DFT results

compound & system & theory & remark & result \\
\hline
SiH2N(CH3)2 adsorbed on Si-terminated PtSi(011) (axes b < a < c) & - & rev-vdW-DF2 & this method missed its lab check & E$_f$ (vs. CH$_4$(g), NH$_3$(g), SiH$_4$(g), H$_2$(g)) -0.20 eV \\
CH$_3$CHCHC on the (111) surface of rhodium & - & r2SCAN+rVV10//rev-vdW-DF2 & the same calculation in rev-vdW-DF2 missed its lab check; the slab's lower magnetic state isn't used & formation energy relative to CH$_4$(g) and H$_2$(g) 3.29 eV \\
O-site Cl dopant in amorphous InGaZnO (In/Ga/Zn = 2/3/1) & parent site O, CN = 3: Ga 1.83 Å, In 2.01 Å, In 2.33 Å, Fermi level: CBM, references: ½Cl$_2$, ½O$_2$ & DFT-r2SCAN & a learned potential made the glass; not checked against measurements; one site in one model & charged-state formation energy (q = +1) 2.07 eV \\
N_O in a-InGaZnO$_4$ (cooling rate 3 K/ps) & O site, original bond lengths Ga–O 1.85 Å, Zn–O 1.96 Å, In–O 2.16 and 2.38 Å, E$_F$ at the CBM, referenced to ½N$_2$ and ½O$_2$ & HISS & a learned potential made the glass; not checked against measurements, and a related check on crystals missed; a single hole may be bound too weakly; one site in one model & charged-state formation energy (q = 0) 5.35 eV \\